According to MACE-MPA-0 (machine-learned potential), η-Ti3N2 in #166 (remark: without LO-TO splitting) has a highest zone-center phonon frequency of 536 cm-1. According to PBEsol, EuPd2Pt2Ag in Imm2 (remark: without LO-TO splitting) has a highest zone-center phonon frequency of 275 cm-1. According to r2SCAN, Ga4 Hg1 Sb4 Te1 in #160 ([11-20] axis strained uniaxially by +2%) (remark: doubtful: differences from other cells or methods may come from unequal k-meshes, smearings or other settings; without LO-TO splitting) has a highest zone-center phonon frequency of 220 cm-1. According to r2SCAN, SrNi2Si2N in I4/mmm (+2% uniaxial strain along [100]) (remark: without LO-TO splitting) has a highest zone-center phonon frequency of 945 cm-1. According to HSE06, TaWGeSi3 in P4mm (remark: without LO-TO splitting) has a highest zone-center phonon frequency of 401 cm-1. At the HSE06 level, L12 Pt3Sn in Pm-3m (+2% biaxial strain in the (001) plane) (remark: without LO-TO splitting) shows a highest zone-center phonon frequency of 174 cm-1. According to r2SCAN, Au1 Cu1 Pd1 Sn2 in #156 (remark: without LO-TO splitting) has a highest zone-center phonon frequency of 195 cm-1. At the PBEsol level, ScAsS3 in R3c (remark: without LO-TO splitting) shows a highest zone-center phonon frequency of 357 cm-1. At the SG4 level, Cd2 Mg2 Se3 Te1 in #6 (remark: without LO-TO splitting) shows a highest zone-center phonon frequency of 276 cm-1. According to HSE06, Ni1 Ta1 in #11 (remark: without LO-TO splitting) has a highest zone-center phonon frequency of 238 cm-1. According to PET-OMat-S+D3(BJ) (machine-learned potential), B2 Br1 I5 in #6 (remark: without LO-TO splitting) has a highest zone-center phonon frequency of 739 cm-1. According to MACE-MPA-0 (machine-learned potential), Al2 Ta1 Ti4 W3 in #99 (remark: without LO-TO splitting) has a highest zone-center phonon frequency of 264 cm-1.